{"compound": "FeNiPdPt", "space_group": "I-4m2", "method": "HSE06", "calculated band gap [eV]": 0.00}
{"compound": "C9H18N2O2", "space_group": "P-1", "method": "HSE06", "calculated band gap [eV]": 5.68}
{"compound": "C26H26Br2CuN6O2S2", "space_group": "P-1", "method": "r2SCAN+rVV10", "calculated band gap [eV]": 1.07}
{"compound": "AcCdCr2O8", "space_group": "I-4m2", "method": "HSE06", "calculated band gap [eV]": 1.74}